Calculated properties

formula	case	functional	remark	result
clean α-Al$_2$O$_3$(0001) surface	ordered monolayer of the phosphonic acid C8H19O3P (R-PO(OH)2 → RPO3H* + H*, R = octyl, H* on a surface anion), 2.56 molecules per nm², 1 per cell	rev-vdW-DF2	protons moved, so the layer isn't quite the equation's product; includes a rearrangement of the surface	number of gauche dihedrals in the tail chains 0 per cell; average number of bonds formed with the substrate 3 per molecule; mean molecule–substrate oxygen–aluminum bond distance 1.82 angstrom
coincidence interface of Ru(0001) with N-terminated TiN(111)	matched at 16:13 surface cells, rotated by 13.9°, TiN strained by 0.3% and 0.3%	PBEsol	not checked against measurements; an idealized interface; its electronic or magnetic state is unsure	work of separation for cleavage within the Ru, with its interfacial layer left attached 6.11 J m⁻²